First-principles data

1. dissociative attachment process e + MoH$_{2}$F$_{2}$ → H + MoHF$_{2}$⁻ in the gas phase: B2GP-PLYP-D3(BJ)//ωB97X-D3(BJ) (remark: not checked against measurements; a ground state's spin is unsure) thermochemical threshold at 0 K 1.19 eV
2. hydroxylated ZrO$_{2}$($\bar{1}$11) in the monoclinic phase, with 4.5 bridging OH/nm², reaction Hf(MeCp)2Me(OMe) → Hf(MeCp)2(OMe)* + Me* (Hf(MeCp)2Me(OMe) = methoxo(methyl)bis(methylcyclopentadienyl)hafnium), 1.33 nm² cell: optB88-vdW//r2SCAN+rVV10 (remark: not checked against measurements) final-state energy with products adsorbed, relative to reactants at infinite separation -1.46 eV
3. gas-phase reaction Sb(OiPr)3 → SbH(OiPr)2 + Me2CO: PBE0-D3(BJ) (remark: not checked against measurements) enthalpy of activation, ΔH‡, at T = 298 K for one step 158.1 kJ mol⁻¹, ΔS‡ (298 K, 1 bar), one step -7 J/(mol K)
4. pristine (110) facet of W, ordered monolayer of the alkyne C6H10 (R-C≡CH → RCC* + ½ H2, R = butyl): BEEF-vdW on rev-vdW-DF2 geometries (remark: not checked against measurements; a small difference, which magnifies errors) incremental reaction energy per added molecule (3.54 → 4.04 nm⁻², negative if exothermic) -2.5 eV, incremental reaction energy per added molecule (4.04 → 4.72 nm⁻², negative if exothermic) -3.2 eV
5. gas-phase reaction SnMe(NMe2)3 + NH3 → SnMe(NH2)(NMe2)2 + HNMe2: ωB97M(2)//PBE0-D3(BJ) (remark: not checked against measurements; the barrier from the reactants' complex may be much higher) one-step enthalpic barrier at 298 K, measured from the isolated reactants 48.1 kJ mol⁻¹
6. a-WO$_{3}$ surface (4.1 OH nm⁻²) representing the native oxide of tungsten, reaction Ru(dmbd)(CO)3 → C9H9O3Ru* + H* (by C-H scission; Ru(dmbd)(CO)3 = tricarbonyl(2,3-dimethylbutadiene)ruthenium), 1.46 nm² cell: HSE06-D3(BJ)//r2SCAN+rVV10 (remark: r2SCAN+rVV10 missed its lab check on barriers; one patch of a glass that a learned potential made) activation barrier relative to the adsorbed state 1.82 eV, transition-state energy relative to the separated reactants 1.12 eV
7. gaseous AlCl2(OH2), name: aquadichloroaluminium: ωB97X-D3(BJ) zero-point vibrational energy 0.771 eV, ω$_{min}$ (harmonic) 127 cm⁻¹, highest normal-mode frequency (harmonic) 3840 cm⁻¹
8. clean Ge(001)-(2×1), reaction AsH3(g) → AsH2* + H* (dissociative adsorption; AsH2 goes to the Ge atom and H to the Sn atom) at neighbouring atoms of two dimers in one row (bare Ge and bare Sn), 2.56 nm² cell: rev-vdW-DF2//r2SCAN+rVV10 (remark: r2SCAN+rVV10 missed its lab check on barriers) transition-state energy relative to the separated reactants -0.01 eV, reverse reaction barrier 0.80 eV
9. isolated Li⁰–Re⁰ atom pair, lowest electronic state found, spin-unrestricted: scalar-relativistic Hartree-Fock (remark: unlike r2SCAN's) N$_{α}$ − N$_{β}$ at R = 0.3 Å 2, N$_{α}$ − N$_{β}$ at R = 0.35 Å 2, N$_{α}$ − N$_{β}$ at R = 0.4 Å 2, N$_{α}$ − N$_{β}$ at R = 0.45 Å 2, N$_{α}$ − N$_{β}$ at R = 0.7 Å 2, N$_{α}$ − N$_{β}$ at R = 0.8 Å 2
10. clean amorphous InGaZnO$_{4}$ surface, F atom (bonded to C; F-C 1.33 Å; one of 3 alike) of intact adsorbed hexafluoroacetylacetone (enol), coverage 0.86 per nm²: r2SCAN ΔSCF on r2SCAN+rVV10 geometries (remark: not checked against measurements; one small patch, and a learned potential made the glass; at best metastable, as a reacted form is lower; a bond of the surface opens) ΔE$_{B}$(F 1s) vs. Hhfac(g) (F bound to C, 1.34 Å from its heavy neighbor) -0.28 eV, initial-state part of the F 1s shift (relative to F bonded to C in gaseous Hhfac, 1.34 Å from its heavy neighbour) 0.50 eV, final-state (screening) part of the F 1s shift (relative to F bonded to C in gaseous Hhfac, 1.34 Å from its heavy neighbour) -0.78 eV
11. gaseous ZnEt(SH), name: ethyl(sulfanyl)zinc: ωB97X-D3(BJ) zero-point vibrational energy 2.013 eV
12. gas-phase reaction NbF4Cl → NbF4 + Cl: a collision-limit estimate on ωB97M-V//PBE0-D3(BJ) (remark: not checked against measurements) upper limit of log10 k∞ (k∞ in s⁻¹) at 200 °C -21.1, upper limit of log10 k∞ (k∞ in s⁻¹) at 300 °C -14.5, upper limit of log10 k∞ (k∞ in s⁻¹) at 400 °C -9.8
13. methylated a-SiO$_{2}$ (SiOCH model) with 2.8 Si-CH$_{3}$ and 1.4 OH per nm², reaction [CH2O3S]H* + RuO4 → [CH2O3S]ORuO2(OH)* at a full inhibitor layer of methanesulfonic acid (bound by MeSO3H + OH* → CH3SO3* + H2O; 0.7 per nm²), 1.45 nm² cell: r2SCAN+rVV10 (remark: not checked against measurements; an unconfirmed saddle; one patch of a glass that a learned potential made; the slab may have a lower form) transition-state energy relative to the separated reactants 1.12 eV, activation barrier relative to the adsorbed state 1.60 eV
14. gas-phase intermediate on the protolysis route from MoO$_{2}$I$_{2}$ + N$_{2}$H$_{4}$ to MoO$_{2}$(NH$_{2}$NH)I + HI, singlet, whose only reacting bonds are the old H-N and the new Mo-N: PBE0-D3(BJ)//ωB97X-D3(BJ) (remark: not checked against measurements) enthalpy at 298 K with respect to the infinitely separated reactants -13.0 kJ mol⁻¹
15. MoO$_{2}$Br$_{2}$ + SiH$_{4}$ → Mo(SiH$_{3}$O)(OH)Br$_{2}$ (addition, gas phase): ωB97M-V//ωB97X-D3(BJ) (remark: not checked against measurements) molar reaction enthalpy Δ$_{r}$H at T = 298 K -100.4 kJ mol⁻¹, Gibbs free energy of reaction at 100 °C and 1 bar -58.7 kJ mol⁻¹, Gibbs free energy of reaction at 200 °C and 1 bar -46.8 kJ mol⁻¹, Gibbs free energy of reaction at 300 °C and 1 bar -34.9 kJ mol⁻¹, Gibbs free energy of reaction at 400 °C and 1 bar -23.1 kJ mol⁻¹
16. amorphous oxide of Ga and Zn in the atomic ratio 1:1, O atom (bonded to 1 Ga and 2 Zn; 3.99 Å from the defect) at interstitial H (charge -1; as a hydroxyl; nearest metals Ga at 2.5 Å, Ga at 2.5 Å, Zn at 2.5 Å, Zn at 2.6 Å and Zn at 2.8 Å): LAK on r2SCAN geometries (remark: such values missed their lab check; a learned potential made the glass; metals trap two of the electrons, and in HSE06 such forms are almost never as stable as charge +1) NQCC C_Q for ¹⁷O 4.45 MHz
17. Al(CH$_{2}$CHCH$_{2}$)(CH$_{3}$)(ads) → Al(CH$_{2}$CHCH$_{2}$)(ads) + CH$_{3}$(ads) on mixed-terminated (Al/Rh) RhAl(110): optB88-vdW//rev-vdW-DF2 (remark: this method puts whole depositions too far uphill) reaction energy with each species adsorbed separately 0.43 eV
18. MoO$_{2}$Cl(ads) on the mixed Mo–Si termination of tetragonal MoSi$_{2}$(110): detailed balance with unit sticking on RPBE//rev-vdW-DF2 (remark: the same calculation in rev-vdW-DF2 missed its lab check on binding energies) common logarithm of the desorption rate coefficient k$_{des}$ in s⁻¹ at 200 °C -12.5, common logarithm of the desorption rate coefficient k$_{des}$ in s⁻¹ at 300 °C -7.1, common logarithm of the desorption rate coefficient k$_{des}$ in s⁻¹ at 400 °C -3.3
19. bare Mo(110) versus dried amorphous SiO2, with strained, exposed Si and 1.4 free OH per nm², initial uptake of MoOCl4 with no inhibitor, precursor at 10 Pa: transition-state theory on rev-vdW-DF2//r2SCAN+rVV10 (no better than guessing on published processes) (remark: this method missed its lab check on sticking probabilities; first steps on ideal surfaces, not a film's selectivity; one patch of a glass that a learned potential made; the slab has a lower form; this approach missed its lab check on selectivity; uptake on Mo(110) may be too high; uptake on dried SiO2 may be too high) log10 of the uptake rate on Mo(110) over that on dried SiO2 (250 °C) 0.0, log10 of the uptake rate on Mo(110) over that on dried SiO2 (400 °C) 0.0
20. reaction Ti(C6H6)* → Ti(cyclo[CCHCHCHCHCH])* + H* on N/Ti-terminated TiN(100): rev-vdW-DF2 (remark: this method puts whole depositions too far uphill) reaction energy with each species adsorbed separately 1.08 eV
21. a-Ta$_{2}$O$_{5}$ with a surface OH coverage of 4.7 per nm², reaction O-H* + Hf(OiPr)4 → O-Hf(OiPr)3* + iPrOH (Hf(OiPr)4 = tetraisopropoxohafnium), 1.27 nm² cell, gas at 10 Pa: transition-state theory on HSE06-D3(BJ)//r2SCAN+rVV10 (remark: not checked against measurements; an upper limit; one patch of a glass that a learned potential made; the path is probably at a poor site; the slab has a lower form) Arrhenius desorption energy E$_{des}$ of the gaseous product, T = 250 °C 0.53 eV, common logarithm of k$_{des}$ in s⁻¹ for the volatile product at 250 °C 11.9
22. S in hcp Ru at the symmetric tilt grain boundary with boundary plane (11$\bar{2}$1) and rotation axis [1$\bar{1}$00], one solute atom per 0.84 nm²: r2SCAN meta-GGA (remark: this method missed its lab check) E$_{seg}$,min (from a bulk Ru substitutional site, negative if bound) -1.40 eV
23. [Au(NH$_{3}$)(H$_{2}$O)$_{3}$]³⁺ + NH$_{3}$ ⇌ [Au(NH$_{3}$)$_{2}$(H$_{2}$O)$_{2}$]³⁺ + H$_{2}$O in water: ωB97M-V/SMD//B3LYP-D4 with 12 explicit outer waters plus a DLPNO-CCSD(T) correction found without them (remark: the same calculation in ωB97M-V/SMD missed its lab check; the method's mean absolute error on like measurements is 2.3 log units; a structure keeps a stray imaginary mode) log₁₀ K$_{bind}$ (25 °C) 13.7
24. the gas-phase reaction Rh(MeCp)(CO)2 + H2 → RhH(CO)2 + MeCpH: transition-state theory on ωB97M(2)//PBE0-D3(BJ) (remark: not checked against measurements; the saddle lies below the separated products; oxidative addition wasn't searched) log10 of the rate per molecule in s⁻¹ at a co-reactant partial pressure of 100 Pa and 200 °C -14.2, log10 of the rate per molecule in s⁻¹ at a co-reactant partial pressure of 100 Pa and 300 °C -11.0, log10 of the rate per molecule in s⁻¹ at a co-reactant partial pressure of 100 Pa and 400 °C -8.8
25. H-passivated Si(001)-2×1, reaction GaCH3(g) + H* → GaH(CH3)* (insertion in a surface bond) at a surface Si atom, 2.36 nm² cell: r2SCAN+rVV10 (remark: so low a frequency is only rough) lower limit on ν$_{i}$ of the TS imaginary mode 139 cm⁻¹
26. complexation equilibrium [Ni(H$_{2}$O)$_{6}$]²⁺ + C$_{2}$F$_{3}$O$_{2}$⁻ ⇌ [Ni(C$_{2}$F$_{3}$O$_{2}$)(H$_{2}$O)$_{5}$]⁺ + H$_{2}$O in water, ligand, in any protonation state: trifluoroacetate: ωB97M-V/SMD//B3LYP-D4 with 12 explicit outer waters (remark: this method missed its lab check; the method's mean absolute error on like measurements is 1.8 log units) log₁₀ K$_{bind}$ (25 °C) 2.6, standard molar Gibbs energy of reaction at 25 °C -15.1 kJ mol⁻¹
27. In-Ga-Zn oxide (amorphous, 1:3:6 metal atomic ratio), O atom (bonded to 2 Ga and 2 Zn; 3.65 Å from the defect) at interstitial H (charge -1; as H on metal; nearest metals Zn at 1.6 Å, Ga at 2.4 Å, Zn at 2.8 Å, Zn at 2.9 Å and Zn at 3.0 Å): r2SCAN meta-GGA (remark: not checked against measurements; a learned potential made the glass; usually not the lowest form at this charge; without the cell's charged background, about 0.2 eV higher per unit of positive charge; with the core hole its sign may differ) initial-state O 1s core-level binding energy shift relative to the O average in the defect-free film 0.52 eV, change in the atom's initial-state O 1s binding energy on introducing the defect -0.04 eV
28. hcp cadmium metal [P6$_{3}$/mmc, #194], r2SCAN structure: PBEsol + Boltzmann transport with a constant mean free path (remark: the same calculation in r2SCAN missed its lab check; the mean Hall coefficient's sign depends on the scattering that is assumed) ordinary low-field Hall coefficient R$_{H}$ for B ∥ a at 295 K (negative for electrons) 0.158 ×10⁻¹⁰ m³/C, ordinary weak-field Hall coefficient at 295 K with the field along the c axis (negative for electron-like carriers) 4.19 ×10⁻¹⁰ m³/C, ordinary R$_{H}$ at 295 K (low-field limit, directional average, negative if electron-like) 1.50 ×10⁻¹⁰ m³/C
29. O_ads on free-standing monolayer penta-PdSe$_{2}$: HSE06 hybrid DFT (remark: such sites, shapes and spins missed their lab check) total spin magnetisation (q = +1) 1 μB, distance from O to the nearest Se atom, charge state q = +1 1.69 Å, elevation of the oxygen atom above the sheet's outer plane of atoms with charge +1 0.86 Å, q$_{Bader}$(O), charge state +1 -1.02 e, total spin magnetisation (q = 0) 0.0 μB, distance from O to the nearest Se atom, charge state q = 0 1.70 Å
30. pristine molybdenum (110) substrate, N atom (bonded to 2 C and Sn; one of 2 alike) of intact adsorbed Sn(NMe2)4, coverage 0.89 per nm²: PBEsol ΔSCF on r2SCAN+rVV10 geometries (remark: not checked against measurements; at best metastable, as a reacted form is lower) vacuum-referenced N 1s binding-energy shift (using the adsorbate-free surface work function) relative to N bonded to 2 C and Sn in gaseous Sn(NMe2)4 -1.02 eV
31. gas-phase DEA reaction CFBr$_{3}$ + e⁻ → CFBr$_{2}$ + Br⁻: CCSD(T)//ωB97X-D3(BJ) (remark: not checked against measurements) thermochemical threshold at 0 K -0.76 eV
32. amorphous In-Ga-Zn oxide (In:Ga:Zn = 2:1:3), In atom (bonded to 5 O; to 6 O without the defect; 2.92 Å from the defect) at interstitial H (charge -1; as H on metal; nearest metals Zn at 1.6 Å, Zn at 1.7 Å, In at 2.9 Å, In at 3.1 Å and Zn at 3.3 Å): r2SCAN meta-GGA (remark: not checked against measurements; a learned potential made the glass; usually not the lowest form at this charge; without the cell's charged background, about 0.2 eV higher per unit of positive charge; with the core hole its sign may differ) initial-state In 1s core-level binding energy shift relative to the In average in the defect-free film 0.45 eV, change in the atom's initial-state In 1s binding energy on introducing the defect -0.16 eV